Computed values

Task: estimate the HSE06 result for Cs2F6GaRb [#148].
Answer: conduction-band effective mass 0.44 m₀

Q: What does MVS give for GaLi2LuS4 [#82]?
A: The conduction-band effective mass is 0.69 m₀.